First-principles data

[DFT-r2SCAN] Ca2IrBiO6 (P-1), on the lattice of Sr2IrBiO6 (remark: doubtful): net magnetic moment = 0.20 μB per atom
[DFT-HSE06] Au₃AgPt₂Cr₂ (Fmmm, #69): net magnetic moment = 1.08 μB per atom
[DFT-PBEsol] CrZn3 (I4/mmm): net magnetic moment = 0.65 μB per atom
[vdW-DF-cx+SOC] uranium diantimonide (P4/nmm, #129), +1.5% uniaxial strain along [100]: net magnetic moment = 0.00 μB per atom
[DFT-PBEsol] InCoRe (I4mm, #107): net magnetic moment = 0.12 μB per atom
[DFT-r2SCAN] SnCoAg₂S₄ (I4̄, #82), +0.5% biaxial strain in the (001) plane: net magnetic moment = 0.00 μB per atom
[AM05] Pd₂Pt₃Fe₂ (C2/m, #12), spins parallel: net magnetic moment = 1.03 μB per atom
[DFT-HSE06] Co4RhNiAl6 (Imm2), +0.5% uniaxial strain along [001]: net magnetic moment = 0.29 μB per atom
[HISS] Sn₂Co₄Fe₃ (P3̄m1, #164): net magnetic moment = 1.78 μB per atom
[SCAN] Fe3C (P6322), -1.5% biaxial strain in the (0001) plane: net magnetic moment = 1.65 μB per atom [expt.: unstrained Fe3C (cementite, Pnma): saturation moment per atom = 1.2 μB (291 K, average per Fe atom at 18 C)]
[HSE12] potassium manganese trifluoride (I4/mcm, #140) (remark: not the ground state): net magnetic moment = 1.00 μB per atom
[LDA+U+SOC] CmCl₃ (P6₃/m, #176), +2.4% shear strain between [11-20] and [1-100]: net magnetic moment = 1.65 μB per atom